{"compound": "hexagonal Bi₂Ge₂Te₅", "space_group": "P3̄m1", "method": "r²SCAN+D4", "bulk modulus [GPa]": 31}